Computed values

- half-Heusler IrZrSb: r2SCAN meta-GGA (remark: without LO-TO splitting) maximum zone-center phonon frequency (no LO-TO splitting) 202 cm^-1
- ScOF (R-3m, #166): r²SCAN+D4 ρ 4.12 g/cc, signed distance to the hull of all other phases (positive above) 71 meV/atom
- BaCeRh2P2 (P-3m1): DFT (PBE) formation energy per atom -1.08 eV/atom
- MoO3 (Cmcm, #63): r²SCAN+rVV10 frequency of the softest optical mode at the Brillouin-zone center 94 cm^-1, highest Γ-point phonon frequency including LO–TO splitting 1000 cm^-1, average polar-mode frequency ⟨ω⟩ 130 cm^-1